DFT results

Task: estimate the PBE0-D3(BJ) result for the gas-phase reaction Ru(guan)3 → Ru(guan)2 + guan (guan: N,N'-diisopropyl-2-dimethylamidoguanidinato).
Answer: R(Ru-N_LG) in the reactant, LG = leaving group 2.113 Å, total Mayer-Wiberg bond order to the leaving ligand 0.92, total Bader charge of the departing ligand in the reactant complex -0.47 e and electronic dissociation energy to unrelaxed fragments 466 kJ/mol